Crystal & Space group & System & Functional & Result \\
\hline
Sc₃Au₂Ga₄ & C2/m & - & HSE06 & DOS near EF (about ±0.2 eV) 0.346 states/eV per atom \\
Ti₅Te₄(101) surface & I4/m & 3.4 Å thick film & vdW-DF3-opt1 & DOS near EF (about ±0.2 eV) 0.940 states/eV per atom \\
HfSnSe₂Te₂ & C2/m & - & r²SCAN & DOS near EF (about ±0.2 eV) 0.387 states/eV per atom \\
Mg2Ru2Sn & - & (100) film, about 10 Å thick (on the ordered crystal's own axes), with Cd for the outermost Mg & PBEsol & DOS near EF (about ±0.2 eV) 0.847 states/eV per atom; spin polarisation near the Fermi level -8.82 %; maximum atom-resolved spin moment 0.270 Bohr magnetons \\
Hf₂CoCuGe₂ & P3m1 & - & PBEsol & DOS near EF (about ±0.2 eV) 0.244 states/eV per atom; Voigt–Reuss–Hill shear modulus 90.91 GPa; polycrystalline Young's modulus (Hill) 229.3 GPa; elastic stiffness coefficient c11 290.7 GPa; elastic stiffness coefficient c12 125.3 GPa; elastic stiffness coefficient c13 96.01 GPa \\
V₂W(101̄0) surface & P3̄m1 & 11.0 Å thick film & r2SCAN+D3(BJ) & DOS near EF (about ±0.2 eV) 1.204 states/eV per atom \\
Ti₄TaRu₃Al₂(110) surface & P4mm & 8.5 Å thick film & HSE06 & DOS near EF (about ±0.2 eV) 0.377 states/eV per atom \\
MgHfZn(100) surface & P4/nmm & 6.4 Å thick film & HSE06 & DOS near EF (about ±0.2 eV) 0.539 states/eV per atom \\